{"formula": "Y2ZnS", "sg": "Cmcm", "xc": "G0W0 from r2SCAN", "lifetime of electrons at 2 eV by G0W0 [fs]": 4.3, "inelastic mean free path of electrons at 2 eV by G0W0 [nm]": 2.1, "inelastic mean free path of electrons at 5 eV by G0W0 [nm]": 0.5, "lifetime of holes at 2 eV by G0W0 [fs]": 1.6, "inelastic mean free path of holes at 2 eV by G0W0 [nm]": 0.8}
{"formula": "Pt2Si", "sg": "P63/mmc", "xc": "G0W0 from r2SCAN", "lifetime of electrons at 2 eV by G0W0 [fs]": 9.8, "inelastic mean free path of electrons at 2 eV by G0W0 [nm]": 9.0, "inelastic mean free path of electrons at 5 eV by G0W0 [nm]": 2.1, "lifetime of holes at 2 eV by G0W0 [fs]": 11.2, "inelastic mean free path of holes at 2 eV by G0W0 [nm]": 3.2}
{"formula": "Sc3Ni2In3", "sg": "P-62m", "xc": "G0W0 from r2SCAN", "lifetime of electrons at 2 eV by G0W0 [fs]": 6.8, "inelastic mean free path of electrons at 2 eV by G0W0 [nm]": 1.1, "inelastic mean free path of electrons at 5 eV by G0W0 [nm]": 0.5, "lifetime of holes at 2 eV by G0W0 [fs]": 5.7, "inelastic mean free path of holes at 2 eV by G0W0 [nm]": 0.6}
{"formula": "PbSn2As2", "sg": "R-3m", "xc": "G0W0 from r2SCAN", "lifetime of electrons at 2 eV by G0W0 [fs]": 11.5, "inelastic mean free path of electrons at 2 eV by G0W0 [nm]": 15.5, "inelastic mean free path of electrons at 5 eV by G0W0 [nm]": 2.4, "lifetime of holes at 2 eV by G0W0 [fs]": 11.8, "inelastic mean free path of holes at 2 eV by G0W0 [nm]": 8.9}